Sr4Se3S in Pm-3m by WC => excess enthalpy over a mechanical mixture of Fm-3m SrS and Fm-3m SrSe 10.71 meV per atom